DFT results

## reaction Rh(MeCp)(chd)* → Rh(cyclo[C(CH2)CHCHCHCH])(chd)* + H* on Rh(111) precovered with 1.3 (MeCp) per nm², 1.57 nm² cell, chd: 1,3-cyclohexadiene
rev-vdW-DF2 results
C-H distance in the transition state (breaking bond): 1.44 Å
magnitude of the transition state's imaginary frequency (rigid slab): 842 cm-1
net Bader charge on the adsorbate in the transition state: 0.01 e
zero-point correction to the forward barrier: -0.16 eV

## the reaction Ru(cymene)(tmm)* → Ru(cyclo[C(C(CH3)2)CHCHC(CH3)CHCH])(tmm)* + H* on Ru(0001) precovered with 7.5 NH per nm², 1.59 nm² cell, cymene: p-cymene, tmm: trimethylenemethane
rev-vdW-DF2 results
remark: the layer has a lower arrangement that the search missed
C-H distance in the transition state (breaking bond): 1.46 Å
magnitude of the transition state's imaginary frequency (rigid slab): 894 cm-1
net Bader charge on the adsorbate in the transition state: -0.27 e
zero-point correction to the forward barrier: -0.22 eV

## the reaction Ir(acac)3* → Ir(CH3C(O)CC(CH3)O)(acac)2* + H* on Ir(211) precovered with 5.5 H per nm², 1.82 nm² cell, acac: acetylacetonate
rev-vdW-DF2 results
C-H distance in the transition state (breaking bond): 1.65 Å
magnitude of the transition state's imaginary frequency (rigid slab): 919 cm-1
net Bader charge on the adsorbate in the transition state: -0.07 e
zero-point correction to the forward barrier: -0.22 eV